Calculated properties

Task: estimate the MACE-MPA-0 (machine-learned potential) result for NbWCo₄ in F4̄3m, #216.
Answer: Voigt–Reuss–Hill shear modulus 85.69 GPa, polycrystalline Young's modulus (Hill) 229.6 GPa, C11 345.2 GPa, C12 185.6 GPa, C44 89.87 GPa and Poisson's ratio (Voigt–Reuss–Hill average) 0.340

Task: estimate the GGA-PBEsol result for Cd2SeTe in P-4m2.
Answer: Voigt–Reuss–Hill shear modulus 14.53 GPa, polycrystalline Young's modulus (Hill) 39.46 GPa, total energy with respect to the P3m1 structure -5.36 meV/atom, Poisson's ratio (Voigt–Reuss–Hill average) 0.358 and longitudinal wave speed c_L in a polycrystal 3.381 km/s

Task: estimate the MACE-MPA-0 (machine-learned potential) result for Mn₂Ir₃Pt₃B₂ in P4mm, #99.
Answer: Voigt–Reuss–Hill shear modulus 49.83 GPa, polycrystalline Young's modulus (Hill) 139.0 GPa, C11 408.7 GPa, C12 124.4 GPa, C13 130.6 GPa and C33 387.2 GPa

Q: What does GGA-PBE give for HfSe₂O₆ in P2₁/c, #14?
A: The Voigt–Reuss–Hill shear modulus is 18.32 GPa, the polycrystalline Young's modulus (Hill) is 45.17 GPa, the Poisson's ratio (Voigt–Reuss–Hill average) is 0.233, the longitudinal wave speed c_L in a polycrystal is 3.338 km/s and the polycrystalline transverse sound velocity is 1.970 km/s.